Crystal	System	Theory	Remark	Result
clean NiSi(010) slab (Miller indices referred to the Pnma cell with b shortest)	Si atom (bonded to 2 H and 2 N, and to 2 Ni of the surface) of intact adsorbed SiH2(NMe2)2, surface concentration Γ = 0.89 nm⁻²	RPBE ΔSCF on r2SCAN+rVV10 geometries	its lab check passed, but had no case like this; the thin slab distorts; the surface is metastable, as it has a lower form	Si 2p3/2 binding energy (referenced to the Fermi level, calibrated to one measured line) 101.11 eV; Si 2p3/2 chemical shift referenced to the substrate's own Si 2p3/2 line 1.43 eV
Si(001)-(2×1) surface covered with adsorbed hydrogen	gain peak (mostly the Ge-H stretch of GeH bonded to Ge and two Si) in the infrared difference spectrum (after less before, reacting groups only, field normal to the surface, 20 cm-1 line width) of the step H* + H* → H2(g) (with one atom from each of two neighbouring top atoms that aren't dimerised (GeH-H and GeH-H); each site atom also has an outer H), in-plane cell area of 2.4 nm²	r2SCAN+rVV10	the product may have lower forms	ω_harm 2076 cm-1